First-principles data

According to DFT-PBE, SnCd3HgPd3 (space group Pm) (+2% biaxial strain in the (100) plane) has a density of states within about 0.2 eV of the Fermi level of 0.337 states/eV per atom and a mean in-plane stress, positive in tension of 2.815 GPa.
According to DFT-PBE, ordered Hf0.5Ti0.5N (space group P4/mmm) has a density of states within about 0.2 eV of the Fermi level of 0.396 states/eV per atom and a mean Fermi velocity of 7.590 10⁵ m/s.